Simulation summary

At the r²SCAN level, S at the Σ3 (112)[1-10] symmetric tilt grain boundary in fcc Cu (most stable site, one solute atom per 0.63 nm²) shows a shortest S-Cu distance from the solute of 2.41 Å, a Bader charge of the S solute of -0.77 e and a Voronoi volume of the S solute of 12.1 Å³.